First-principles data

We ran DFT-HSE06 on Be on Ga's site in beta-Ga2O3 (space group C2/m) (charge +1, spin 1, on the Ga site with 4 O at a mean 1.84 Å, about C1 symmetry, nucleus: Ga with 6 O at 1.91 to 2.13 Å, 4.25 Å from the atom with the most spin) (remark: a lower, rearranged state exists; the isotropic part lacks core polarization) and found that its gallium-69 hyperfine parameter along the principal axis of weakest coupling is -15.7 MHz, its intermediate-magnitude principal value of the ⁶⁹Ga hyperfine tensor is -15.9 MHz and its ⁶⁹Ga A-tensor eigenvalue of largest magnitude is -16.3 MHz.
We ran DFT-HSE06 on a nearest-neighbor Mn_Ga–In_Ga pair in wurtzite GaN (space group P63mc) (charge +1, spin 3/2, about C1 symmetry, nucleus: Ga with 4 N at 1.92 to 1.95 Å, 3.26 Å from the atom with the most spin) (remark: the isotropic part lacks core polarization) and found that its gallium-69 hyperfine parameter along the principal axis of weakest coupling is 23.9 MHz, its intermediate-magnitude principal value of the ⁶⁹Ga hyperfine tensor is 24.4 MHz and its ⁶⁹Ga A-tensor eigenvalue of largest magnitude is 30.0 MHz.
We ran DFT-HSE06 on a nearest-neighbor O_i–Ga_Al pair in α-Al2O3 (charge -1, spin 1/2, about C1 symmetry, nucleus: Ga with 6 O at 1.90 to 2.15 Å, part of the defect, 4.08 Å from the atom with the most spin) (remark: this charge is never the stable one; the isotropic part lacks core polarization) and found that its gallium-69 hyperfine parameter along the principal axis of weakest coupling is -38.6 MHz, its intermediate-magnitude principal value of the ⁶⁹Ga hyperfine tensor is -47.4 MHz and its ⁶⁹Ga A-tensor eigenvalue of largest magnitude is -47.9 MHz.
When a nearest-neighbor Ga_Zr–Ga_Zr pair in m-ZrO2 (charge -1, spin 1/2, about C1 symmetry, nucleus: Ga with 6 O at 1.93 to 2.07 Å, part of the defect, 1.98 Å from the atom with the most spin) is calculated with DFT-HSE06 (remark: this charge is never the stable one; the isotropic part lacks core polarization), the gallium-69 hyperfine parameter along the principal axis of weakest coupling is -71.0 MHz, the intermediate-magnitude principal value of the ⁶⁹Ga hyperfine tensor is -72.3 MHz and the ⁶⁹Ga A-tensor eigenvalue of largest magnitude is -73.9 MHz.